Formula & Symmetry & System & observed & Functional & Result \\
\hline
hexagonal Ti2Sn & No. 194 & - & - & r2SCAN & crystal density 6.52 g/cc; cohesive energy per atom 4.58 eV atom⁻¹; density of states at the Fermi level 0.26 per eV per atom \\
monoclinic RbCr3TeO8 & No. 12 & - & - & r2SCAN+U & enthalpy of formation -1.97 eV atom⁻¹ \\
tetragonal ErAgF4 & No. 123 & - & - & r2SCAN & crystal density 7.00 g/cc; energy relative to competing phases 27 meV/atom \\
monoclinic B3Se2S3I4 & No. 6 & no spin & - & r2SCAN+rVV10 & calculated minimum vertical gap between the valence and conduction bands 1.08 eV \\
rhombohedral MgCrF6 & No. 148 & - & - & spin-polarised G0W0@HSE06 & height of the lowest empty d state above the conduction band bottom from one-shot GW on top of HSE06 0.00 eV \\
Li3Ni2Cr3S8 & P-3m1 & - & - & r2SCAN+rVV10 & crystal density 3.81 g/cc; energy relative to competing phases 40 meV/atom; cohesive energy per atom 4.22 eV atom⁻¹ \\
monoclinic SnBr2 & No. 12 & - & - & rVV10 & net magnetization 0.00 μB per atom \\
K2NaS3 & Amm2 & - & - & HSE06 & calculated bandgap 2.42 eV \\
monoclinic CoFeF6 & No. 14 & transition: Curie & - & r2SCAN+U fit to orders, Monte Carlo & Curie point from a fit to magnetic orderings 415 K \\
BT8 Si & - & - & - & r2SCAN & net magnetization 0.00 μB per atom \\
rhombohedral LiCuO2 & No. 166 & - & - & HSE06 & calculated bandgap 2.43 eV \\
tetragonal IrIn4 & No. 123 & - & - & r2SCAN & enthalpy of formation -0.19 eV atom⁻¹ \\
rhombohedral ordered NiSe1.5S0.5 & No. 148 & - & - & r2SCAN+rVV10 & net magnetization 0.00 μB per atom \\
cubic Li2AuBi & No. 216 & - & - & PBEsol, from the elastic constants & longitudinal sound velocity vl (polycrystalline average) 2.86 km s⁻¹; transverse elastic wave velocity vt of the polycrystalline material 1.28 km s⁻¹; Debye temperature (TD) derived from the elastic tensor 151 K \\
hexagonal GdV2B6 & No. 191 & - & - & r2SCAN & K0 237 GPa \\
cubic ScF3 & No. 227 & - & ScF3 (Pm-3m): formation enthalpy -1629.2 kJ/mol (298 K) & PBE & enthalpy of formation -3.94 eV atom⁻¹ \\